monoclinic ZrO2 (P21/c), Nb on Zr's site next to a vacancy of O, charge -1, spin 1, on the O site with 4 Zr at a mean 2.21 Å, about C1 symmetry, nucleus: Zr with 6 O at 2.01 to 2.32 Å, 3.3 Å from the atom with the most spin by hybrid DFT (HSE06) (remark: not checked against measurements) => quadrupolar coupling constant of ⁹¹Zr -26.1 MHz, EFG asymmetry (V_xx − V_yy)/V_zz 0.83
reaction of the SnO2 model cluster Sn(OH)3-OSn(OH)3 with two molecules of HF in water that breaks the Sn–O bond, microsolvated by 3 additional H2O, c(preassociated etchant) = 1 mol/L, entering ligand first adds to the metal center by r2SCAN-D4/SMD//B3LYP-D4 (remark: this method missed its lab check; includes the metal's uptake of water; the metal may hold too few waters; forms with a further bridge, which can be much lower, were left out) => Gibbs free energy ΔG at 25 °C of the second transition state, in which the Sn–F bond forms and hydrogen is transferred, referenced to infinitely separated reactants -110.0 kJ/mol